Zr3TiC4 [No. 221] / optB88-vdW / N(E) within ~0.2 eV of E_F: 0.139 states/eV per atom
WNbO4 [No. 65] / PBEsol / Debye temperature derived from elastic moduli: 578.6 K
Ta3NbO10 [No. 25] / PBE / a-axis lattice constant: 3.858 angstrom / b lattice parameter: 7.421 angstrom / lattice constant c: 6.234 angstrom / density: 7.404 g/cc / nearest-neighbor distance averaged over all atoms: 1.940 angstrom / distance from niobium to the closest atom in its first coordination shell: 1.914 angstrom
W3MoCrN5 [No. 156], uniaxial strain ∥ [0001]: -1% / SevenNet-l3i5 (machine-learned potential) / atomic volume: 10.1 Å3/atom
GaBP2 [No. 160], +2% isotropic strain within the (0001) plane / PBE / ε_⊥ (normal to the (0001) plane): -0.641 %
CsRbGeI6 [No. 216] / PET-OMat-S (machine-learned potential) / heat of formation: -0.90 eV per atom
SiO2 [No. 139], +1% isotropic strain within the (001) plane / r2SCAN / CBM effective mass: 0.61 m_e; vs observed: SiO2 (amorphous): electron mass 0.5 m_e (film, tunnelling effective mass, thermally grown thin oxide, Fowler-Nordheim tunnelling)
NbZrCN [No. 123] / PBEsol / computed band gap E_g: 0.00 eV
MgZnO2 [No. 115], -1.6% isotropic strain within the (110) plane / PBE / atomic volume: 12.1 Å3/atom
MgO, uniaxial strain ∥ [111]: +1% / GW (G₀W₀@LDA) / computed band gap E_g: 7.39 eV; vs observed: unstrained MgO (Fm-3m): band gap 8.0 eV (probably optical gap)
Ba2YCu3O8 [P4/mmm], +1.5% biaxial strain in the (100) plane / PET-OMat-S (machine-learned potential) / E_strain: 2.827 meV/atom / mean in-plane stress σ_∥ (positive = tensile): 2.340 GPa
Ge9Si [No. 160] / GFN1-xTB (tight binding) / Hill shear modulus: 34.54 GPa / E_Hill: 88.85 GPa / single-crystal elastic constant C11: 119.5 GPa / single-crystal elastic constant C12: 46.62 GPa / single-crystal elastic constant C13: 41.71 GPa / single-crystal elastic constant C33: 124.4 GPa